Computed values

| Compound | Space group | Theory | Average electron effective mass [m_e] |
|---|---|---|---|
| CsRbSeSiTe2 | #12 | r2SCAN+rVV10 | 1.00 |
| Fr3H5Pt | #127 | r2SCAN+rVV10 | 0.75 |
| CaCl2I | #2 | r2SCAN+rVV10 | 1.10 |
| K6Br5F | C2/m | r2SCAN+rVV10 | 0.41 |
| CNa5NiO5 | #25 | r2SCAN+U | 0.80 |
| GaLaO5Zr | #15 | DFT (r2SCAN) | 0.67 |
| CLi2O7PSb | #11 | DFT (r2SCAN) | 1.50 |
| Br8K3MnNa3 | #166 | r2SCAN+U+rVV10 | 0.40 |
| As4Ba4Zr | #137 | r2SCAN+rVV10 | 0.76 |
| F9O3V4 | #1 | r2SCAN+U | 16.00 |
| Ge2O7Pb2Rb2 | #164 | DFT (r2SCAN) | 0.62 |
| CrLuOS2 | #12 | DFT (r2SCAN) | 1.40 |